Crystal, Symmetry, Case, Theory, Mean atomic volume [Å^3/atom]
NaKNiF4, I4mm, -2.4% biaxial strain in the (001) plane, MACE-MPA-0 (machine-learned potential), 14